| crystal | symmetry | theory | volume [A^3/atom] |
|---|---|---|---|
| SnRhTiLi | #216 | PET-OMAD-S+D3(BJ) (machine-learned potential) | 14.5 |